DFT results

We ran harmonic transition-state theory on optB88-vdW//rev-vdW-DF2 on the reaction MoF6* + Si* → MoF5* + SiF* on Mo(110) (remark: the same calculation in rev-vdW-DF2 missed its lab check on barriers; an adsorbed state has a lower form, perhaps behind a barrier; only an estimate, as no saddle converged; further bonds break past the saddle) and found that its log10(kf/s⁻¹) at 200 °C, per site at unit coverages is 7.4, its log10(kf/s⁻¹) at 300 °C, per site at unit coverages is 8.4 and its log10(kf/s⁻¹) at 400 °C, per site at unit coverages is 9.1.

When the reaction Ru(C2H5)Cp(CO)2* + O* → Ru(C2H4)Cp(CO)2* + OH* on Ru(0001) precovered with 7.5 O per nm² (surface cell area 1.59 nm²) is calculated with harmonic transition-state theory on rev-vdW-DF2 (remark: this method missed its lab check on clean surfaces' barriers; an adsorbed state may be short-lived; may be too fast, as any rise to the separated fragments isn't counted), the log10(kf/s⁻¹) at 200 °C, per site at unit coverages is -2.6, the log10(kf/s⁻¹) at 300 °C, per site at unit coverages is 0.2 and the log10(kf/s⁻¹) at 400 °C, per site at unit coverages is 2.1.

When NH3* + Br* → NH2* + HBr* on the Si-terminated (10-11) surface of hexagonal MoSi2 is calculated with harmonic transition-state theory on optB88-vdW//rev-vdW-DF2 (remark: the same calculation in rev-vdW-DF2 missed its lab check on barriers; the surface itself rearranges), the log10(kf/s⁻¹) at 200 °C, per site at unit coverages is -0.2, the log10(kf/s⁻¹) at 300 °C, per site at unit coverages is 2.1 and the log10(kf/s⁻¹) at 400 °C, per site at unit coverages is 3.7.

When the reaction CH3C(C)NH2* → CH3C(C)NH* + H* on Rh(111) is calculated with harmonic transition-state theory on r²SCAN+rVV10//rev-vdW-DF2 (remark: the same calculation in rev-vdW-DF2 missed its lab check on barriers; the slab's lower magnetic state isn't used), the log₁₀ of the forward rate constant kf (s⁻¹) at 200 °C is 4.2, the log₁₀ of the forward rate constant kf (s⁻¹) at 300 °C is 5.9, the log₁₀ of the forward rate constant kf (s⁻¹) at 400 °C is 7.1 and the base-10 logarithm of the per-site reverse rate constant in s⁻¹ at 300 °C and unit coverages is 5.5.

When the reaction Ti(CH3CH(CH3)O)3(CH3C(CH3)O)* → Ti(CH3CH(CH3)O)3* + CH3C(CH3)O* on Si-terminated C49-TiSi2(021) (axes a < c < b) is calculated with harmonic transition-state theory on optB88-vdW//rev-vdW-DF2 (remark: the same calculation in rev-vdW-DF2 missed its lab check on barriers; the barrier may be too low, as DFT didn't follow the whole path), the log₁₀ of the forward rate constant kf (s⁻¹) at 200 °C is -2.7, the log₁₀ of the forward rate constant kf (s⁻¹) at 300 °C is -0.2 and the log₁₀ of the forward rate constant kf (s⁻¹) at 400 °C is 1.6.

When the reaction NH2* + O* → NH* + OH* on Al-terminated γ-TiAl(110) is calculated with harmonic transition-state theory on r²SCAN+rVV10//rev-vdW-DF2 (remark: the same calculation in rev-vdW-DF2 missed its lab check on barriers; the saddle has no imaginary mode on a rigid slab; a lower minimum lies just before the saddle; the slab's lower magnetic state isn't used), the log10(kf/s⁻¹) at 200 °C, per site at unit coverages is 2.1, the log10(kf/s⁻¹) at 300 °C, per site at unit coverages is 3.9 and the log10(kf/s⁻¹) at 400 °C, per site at unit coverages is 5.2.

We ran harmonic transition-state theory on RPBE//rev-vdW-DF2 on CHNH(ads) → CNH(ads) + H(ads) on Al3Sc(111) with mixed Al/Sc termination and found that its log₁₀ of the forward rate constant kf (s⁻¹) at 200 °C is -2.5, its log₁₀ of the forward rate constant kf (s⁻¹) at 300 °C is 0.3, its log₁₀ of the forward rate constant kf (s⁻¹) at 400 °C is 2.3 and its base-10 logarithm of the per-site reverse rate constant in s⁻¹ at 300 °C and unit coverages is 6.3.

When SiI3N(C(CH3)(NCH3))(CH3)* → SiI2N(C(CH3)(NCH3))(CH3)* + I* on the Co/Si-terminated CoSi(100) surface is calculated with harmonic transition-state theory on optB88-vdW//rev-vdW-DF2 (remark: the same calculation in rev-vdW-DF2 missed its lab check on barriers; a lower, chelated state may have been missed; the saddle is mainly another motion than the bond's breaking), the log₁₀ of the forward rate constant kf (s⁻¹) at 200 °C is 13.0, the log₁₀ of the forward rate constant kf (s⁻¹) at 300 °C is 13.1 and the log₁₀ of the forward rate constant kf (s⁻¹) at 400 °C is 13.1.